Calculated properties

Formula & Space group & Method & Average distance from the Sb site to the atoms in its nearest-neighbour shell [Å] \\
\hline
LiSb3O8 & P21/c, #14 & r2SCAN meta-GGA & 1.991 \\
Ga6SbN2As5 & Cm, #8 & r2SCAN meta-GGA & 2.652 \\
C8H10Sb2 & P21/c & r2SCAN+D3(BJ) & 2.071 \\
CeSb5 & C2/m & DFT (PBEsol) & 3.138 \\